First-principles data

[rev-vdW-DF2//r2SCAN+rVV10] CdF2 (bulk) (Fm-3m), etch reaction CdF2(s) + 2 HCOOH(g) → Cd(HCOO)2(g) + 2 HF(g) (remark: only r2SCAN+rVV10 has a lab check's verdict): ΔE_rxn per atom removed (overall reaction) = 1.84 eV
[PW6B95-D3(BJ)//ωB97X-D3(BJ)] product adduct in the gas-phase ligand-exchange reaction of PtCl2(CO)2 with In(CH3)3 to give Pt(CH3)Cl(CO)2 and In(CH3)2Cl, singlet state (remark: not checked against measurements): relative enthalpy at 298 K (vs. separated reactants) = -162.0 kJ mol⁻¹
[harmonic transition-state theory on r2SCAN+rVV10//rev-vdW-DF2] reaction H2* → 2 H* on Ni-terminated δ-Ni2Si(100) (axes b < a < c) precovered with 13.4 Si per nm², simulation cell of 1.05 nm² in the surface plane (remark: the same calculation in rev-vdW-DF2 missed its lab check on clean surfaces' barriers; the surface itself rearranges): log10 of the reverse reaction rate per site in s⁻¹ at unit coverages and 300 °C = -7.9
[rev-vdW-DF2] Hf(HF)NF2 adsorbed on Hf/N-terminated HfN(100) (remark: this method missed its lab check): reaction energy to form it from solid hafnium and gaseous HF, NH3 and H2 = -5.89 eV
[transition-state theory on RPBE with r2SCAN+rVV10's prefactor] isolated Pt adatom on Ag(111) under 3% biaxial tensile strain (remark: not checked against measurements; only a scale, as the barrier is under 3 kT): hopping rate per path in the easiest direction at 25 °C = 3e+11 s⁻¹, hopping rate per path in the easiest direction at 100 °C = 4.4e+11 s⁻¹, hopping rate per path in the easiest direction at 250 °C = 6.9e+11 s⁻¹, hopping rate per path in the easiest direction at 400 °C = 8.7e+11 s⁻¹
[LAK ΔSCF on r2SCAN geometries] amorphous Ga-Zn oxide (Ga:Zn = 2:1), Zn atom (with a share of the trapped electrons; neighbours O at 1.98, 2.04 and 2.09 Å; nearest metal Ga at 2.35 Å; 1.25 Å from the defect) at an O vacancy with one H 4.1 Å away (charge -1; as H on metal; the missing O was bonded to 2 Ga and 1 Zn; the metals nearest to the vacant site are Zn at 1.3 Å, Ga at 1.4 Å, Ga at 2.5 Å, Ga at 3.3 Å and Ga at 3.7 Å) (remark: not checked against measurements; a learned potential made the glass; metals trap two of the electrons; includes a lasting rearrangement of the glass; without the cell's charged background, about 0.2 eV higher per unit of positive charge): Zn 2p core-level binding energy shift relative to the Zn average in the defect-free film = -0.67 eV
[r2SCAN+rVV10] wurtzite ZnO(0001) capacitor with N-terminated WN(0001) electrodes under short-circuit boundary conditions, film thickness 8 cation planes, NiAs-type WN electrodes strained to the film, sharp interfaces, single domain, plane index increasing in the direction of P (remark: not checked against measurements; an electrode reconstructed): PDOS of cation plane 1 at the Fermi level = 0.013 per eV per cation, PDOS of cation plane 2 at the Fermi level = 0.00073 per eV per cation, PDOS of cation plane 3 at the Fermi level = 0.00016 per eV per cation, PDOS of cation plane 4 at the Fermi level = 0.00012 per eV per cation, PDOS of cation plane 5 at the Fermi level = 0.00040 per eV per cation, PDOS of cation plane 6 at the Fermi level = 0.0017 per eV per cation
[r2SCAN+rVV10] a-InGaZnO4 surface at a coverage of 6.9 OH/nm², band of the bend of OH bonded to In and Zn (the lower in wavenumber of 2 such; one mode per cell) at the reacting site after the step O-H* + O-AlMe2* → (O)2AlMe* + CH4 (earlier: AlMe3 monomer binds at O-H and loses Me as CH4), lateral cell size 1.2 nm² (remark: one small patch, and a learned potential made the glass; noisy force constants; the product may have lower forms; less sure, as it couples to atoms that were held): share of the assigned vibration in the band = 71 %
[LAK on r2SCAN geometries] amorphous indium gallium oxide with an atomic In:Ga ratio of 2:1, O atom (bonded to 4 In; 3.44 Å from the defect) at an O vacancy (charge 0; the missing O was bonded to 1 In and 2 Ga; nearest metals In at 1.5 Å, Ga at 1.9 Å, In at 3.2 Å, Ga at 3.2 Å and Ga at 3.4 Å) (remark: such values missed their lab check; a learned potential made the glass; includes a lasting rearrangement of the glass): nuclear quadrupole coupling constant C_Q of ¹⁷O = 0.73 MHz
[r2SCAN+rVV10//rev-vdW-DF2] H2O* + O* → 2 OH* on Rh(111) with 11.9 O/nm² precoverage, simulation cell of 1.01 nm² in the surface plane (remark: the same calculation in rev-vdW-DF2 missed its lab check on clean surfaces' barriers; the layer rearranges into a higher form than its reference, and a lower one may exist; the slab's lower magnetic state isn't used; the top lies below the separated reactants or products): activation barrier with respect to the separately adsorbed reactants = 0.77 eV, activation energy of the reverse reaction from the separately adsorbed products = -0.09 eV, difference in gas-referenced transition-state energy between the covered and clean surfaces (covered − clean) = 1.36 eV
[G0W0@ωB97X-D3(BJ)//ωB97X-D3(BJ)] gaseous B(OMe)3, name: trimethoxyborane (remark: not checked against measurements): negative of the energy of occupied level 11 relative to vacuum, counted from the highest, degenerate levels grouped = 22.7 eV, negative of the energy of occupied level 12 relative to vacuum, counted from the highest, degenerate levels grouped = 31.3 eV, negative of the energy of occupied level 13 relative to vacuum, counted from the highest, degenerate levels grouped = 32.5 eV
[r2SCAN+rVV10] Si(100)-(2×1), with one NH2 and one H on each dimer, and every NH2 on the same side of the row, band of the wag of CH2 bonded to C and N (mixed with the umbrella of CH3 bonded to C; 3 modes per cell) at the reacting site after the step N-H* + Hf(NEtMe)4 → N-Hf(NEtMe)3* + HNEtMe, 1.2 nm² cell (remark: the product may have lower forms): share of the assigned vibration in the band = 54 %
[ωB97M-V/SMD//B3LYP-D4] the transition state in the aqueous cleavage of the Hf-O bond of Hf(OSiH3)2(OH)-OSiH3 (a cluster model of a silicate of Hf) by acid hydrolysis with H3O⁺, 3 further explicit waters, etchant at 1 mol/L, hydrolysis; at this point: Hf-O breaks: Wiberg bond index of the Hf–O bond to the leaving group = 0.11, IAO charge on the central Hf atom = 1.74 e, q_IAO(leaving O) = -0.87 e
[r²SCAN] amorphous gallium zinc oxide with an atomic Ga:Zn ratio of 5:1, Ga atom (neighbours O at 1.87, 1.88, 1.89 and 2.09 Å; H at 1.63 Å; nearest metal Ga at 2.65 Å; 1.63 Å from the defect) at an O vacancy holding one H (charge -1; as H on metal; the missing O was bonded to 2 Ga and 2 Zn; nearest metals Zn at 1.6 Å, Ga at 1.8 Å, Ga at 2.1 Å, Zn at 2.2 Å and Ga at 3.2 Å) (remark: such values missed their lab check; a learned potential made the glass; metals trap two of the electrons): ⁷¹Ga C_Q = -11.8 MHz, quadrupolar asymmetry parameter ηQ = 0.57
[harmonic transition-state theory on rev-vdW-DF2] the reaction Al(CH3)3* → Al(CH3)2* + CH3* on Al-terminated RuAl(100) precovered with 2.5 Me-amd per nm², 1.61 nm² cell, Me-amd: N,N'-dimethylacetamidinate (remark: this method missed its lab check on clean surfaces' barriers; the layer rearranges into a higher form than its reference, and a lower one may exist): log10 k_fwd (s⁻¹) at 200 °C = 3.3, log10 k_fwd (s⁻¹) at 300 °C = 5.0, log10 k_fwd (s⁻¹) at 400 °C = 6.2, log10 of the reverse reaction rate per site in s⁻¹ at unit coverages and 300 °C = 5.6
[r2SCAN ΔSCF on r2SCAN+rVV10 geometries] bare wurtzite ZnO(10-10), F atom (bonded to Mo, and to Zn of the surface; one of 3 alike) of intact adsorbed MoF6, coverage 0.75 per nm² (remark: its lab check passed, but had no case like this; at best metastable, as a reacted form is lower; a bond of the surface opens): F 1s binding energy (referenced to the vacuum level of the adsorbate-free surface, calibrated to one measured line) = 689.76 eV
[r2SCAN+rVV10] amorphous phase of HfAl2O5, reaction Al-O + H2 → Al-H + H-O of one molecule with one Al-O bond, local environment of one typical 1.79 Å bond: 4 O around the attacked Al, 1 Al and 2 Hf around the leaving O, whose remaining bonds make 120° and 128° with that bond (remark: this method missed its lab check on reaction energies; a learned potential made the glass; other bonds change too; the search is unsure in glasses with a metal; the attacked bond doesn't fully break): reaction energy relative to the gas-phase molecule and the pristine glass (negative = exothermic) = 1.97 eV
[ωB97M-V//r2SCAN+rVV10 with a CCSD(T) cluster correction] α-cristobalite SiO2(101) terminated by 4.9 non-geminal single silanol groups per nm², reaction O-AlMeCl* + H2O + H2O → O-AlCl(OH)* + CH4 + H2O (co-reactant's ligand exchange; following O-H* + AlMe2Cl → O-AlMeCl* + CH4; the grafted Al is bonded to one O and one OH of the surface), 1.63 nm² slab cell (remark: r2SCAN+rVV10 missed its lab check on barriers; the path ends above the lowest product, and the step's own rise may be far lower): overall kinetic barrier for reaction and desorption (largest cumulative climb between any state and a later one) = 1.69 eV
[PBEsol on rescaled r2SCAN geometries] an extra S atom in amorphous WSi2, mean over cells, without zero-point energy (remark: not checked against measurements; a most stable site has a host atom moved to another place, and a lower one may have been missed; a learned potential made the glass): solution energy per atom at the most stable site relative to triplet S2 gas = -1.07 eV
[HSE06 on r2SCAN geometries] amorphous In-Zn oxide (In:Zn = 2:1), Zn atom (neighbours O at 1.83, 1.85 and 2.01 Å; nearest metal In at 2.82 Å; 3.11 Å from the defect) at interstitial H (charge +1; as a hydroxyl; nearest metals Zn at 2.5 Å, In at 2.6 Å, In at 2.7 Å, In at 3.1 Å and Zn at 3.1 Å) (remark: such values missed their lab check; a learned potential made the glass; includes a lasting rearrangement of the glass): ⁶⁷Zn NMR quadrupolar coupling parameter C_Q = 50.3 MHz, quadrupolar asymmetry parameter ηQ = 0.86
[r2SCAN+rVV10] bare Pt(111), surface Pt atom (bonded to 9 Pt, and to Ga of the adsorbate; level with the adsorbate-free surface's top heavy atom; one of 3 alike) beside the adsorbed product of the step GaMe3 → GaMe2* + Me*, coverage 0.94 per nm² (remark: the program warned about the relaxation's electronic state; the product may have lower forms): Pt-Pt bond length (min) = 2.77 Å, largest bond length d(Pt–Pt) = 2.82 Å, surface–adsorbate Pt–Ga bond length = 2.65 Å
[r²SCAN] amorphous indium gallium oxide with an atomic In:Ga ratio of 1:5, In atom (bonded to 6 O; 3.99 Å from the defect) at an O vacancy holding one H (charge +1; as H on metal; the missing O was bonded to 1 In and 2 Ga; nearest metals Ga at 1.6 Å, Ga at 2.0 Å, In at 2.5 Å, Ga at 3.3 Å and Ga at 3.6 Å) (remark: such values missed their lab check, which had only other elements; a learned potential made the glass; the sign means little, as η is near 1): ¹¹⁵In quadrupole coupling C_Q (eQV_zz/h) = 186 MHz, quadrupolar asymmetry parameter ηQ = 0.94
[r2SCAN+rVV10] tetragonal P42/nmc HfO2 with Ba and Mo substituting 3.12% and 3.12% of the cations, respectively, cell and ions relaxed to zero stress, single Hf30BaMoO64 SQS cell (remark: this method missed its lab check; the tetragonal cell is distorted, and is tetragonal only on average; linear only in small fields; functionals disagree widely): mean static relative permittivity at constant strain = 47.2, lowest principal static κ at fixed strain = 19.8, ε2^S (static, ε1^S ≤ ε2^S ≤ ε3^S, principal values) = 49.5, largest principal low-frequency dielectric constant, clamped (fixed strain) = 72.2
[r²SCAN] cubic Mo3Al (Pm-3n), bound He–vacancy pair, with the vacancy on the Mo site,, He in a Mo vacancy surrounded by 10 Mo and 4 Al, vacancy creation included, He supplied as gas, removed Mo to pure Mo (remark: not checked against measurements): solution energy E_sol excluding zero-point energy = 4.86 eV, solution energy E_sol including zero-point energy = 4.94 eV
[r2SCAN-D4//ωB97X-D3(BJ)] gas-phase ion-pair formation e⁻ + Nb(tBu)Cl4 → Nb(tBu)Cl3⁺ + Cl⁻ + e⁻ (remark: not checked against measurements): thermodynamic threshold (T = 0 K) = 6.41 eV
[r²SCAN] amorphous gallium zinc oxide with an atomic Ga:Zn ratio of 1:2, O atom (bonded to 1 Ga and 3 Zn; 3.43 Å from the defect) at interstitial H (charge +1; as a hydroxyl; nearest metals Zn at 2.3 Å, Zn at 2.5 Å, Ga at 2.6 Å, Zn at 2.8 Å and Zn at 2.9 Å) (remark: not checked against measurements; a learned potential made the glass; without the cell's charged background, about 0.2 eV higher per unit of positive charge; with the core hole its sign may differ): initial-state chemical shift of the O 1s binding energy from its mean in the defect-free film = 0.34 eV, O 1s binding energy shift in the initial-state approximation, relative to the same atom without the defect = 0.09 eV
[RPBE on r2SCAN geometries] hexagonal NbN (niobium(III) nitride) (P-6m2), K dissolved, chemical potentials bounded by the elemental phases or spontaneous vacancy formation, competing compounds not considered (remark: the same calculation in r2SCAN missed its lab check; a structure wasn't relaxed in its final electronic state; this route is in doubt): activation energy for Nb-vacancy-mediated diffusion at equilibrium under Nb-rich conditions, referenced to the most stable site = 5.19 eV, equilibrium Ea for Nb-vacancy-assisted diffusion from the ground-state site, N-rich = 3.28 eV
[r2SCAN with semicore states] non-crystalline In–Ga–Zn oxide with [In]:[Ga]:[Zn] = 2:3:1, Ga atom (bonded to 4 O at 1.81 to 1.92 Å) (the higher in coupling of 2 such), non-defective cell, melt-quench realization 8 (remark: such values missed their lab check; a learned potential made the glass): ⁷¹Ga C_Q = 36.6 MHz
[r2SCAN+rVV10 on rev-vdW-DF2 geometries] bare NiAl(110), ordered monolayer of the thiol C10H5F17S (R-SH → RS* + ½ H2, R = 1H,1H,2H,2H-perfluorodecyl), 3.46 molecules per nm², 2 per cell (remark: this kind of calculation missed its lab check; such changes were mostly too negative): work function change upon coating = -0.07 eV
[r²SCAN] interstitial O in non-crystalline In-Ga oxide of metal ratio In:Ga = 1:1, where, in charge state 0, a peroxide bond joins an O bound to Ga (1.90 Å) and In (2.18, 2.53 Å) with an O bound to In (2.13, 2.43 Å), EF at the conduction band bottom, referenced to half the energy of O2 (remark: a learned potential made the glass; not checked against measurements, and a related check on crystals missed; a single hole may be bound too weakly; one site in one model; a lower form of another sort isn't counted): energy of formation for charge state -1 = 0.12 eV
[HISS] GaN (gallium mononitride), vacancy-cadmium pair (v_Ga–Cd_Ga), M_tot = 3 μ_B at q = -1, M_tot = 2 μ_B at q = -2 (remark: the spin is unsure; the pair isn't bound at some charges): mass-weighted structural difference ΔQ = (Σ mi ΔR_i²)^½ between charge states -1 and -2 = 1.82 amu^½ Å, largest single-atom relaxation between charge states -1 and -2 = 0.11 Å
[PBEsol on HSE06 geometries] hexagonal La2O3 (P-3m1), Zr on La's site next to a vacancy of O, charge -2, spin 3/2, on the O site with 4 La at a mean 2.39 Å, about C3v symmetry: combined contribution of all lanthanum atoms to the net spin magnetisation = 1.74 electrons, combined contribution of all oxygen atoms to the net spin magnetisation = 0.90 electrons, combined contribution of all zirconium atoms to the net spin magnetisation = 0.36 electrons